## α-cristobalite SiO2(101) with 4.9 single silanols per nm², band of the O-H stretch of OH bonded to Si (one mode per cell) at the reacting site after the step O-HfBr3* + NH3 → O-HfBr2(NH2)* + HBr (earlier: HfBr4 binds at O-H and loses Br as HBr), 1.6 nm² cell
rev-vdW-DF2 results
remark: not checked against measurements; the product may have lower forms
infrared intensity (per cell, field normal to the surface): 6.7 km/mol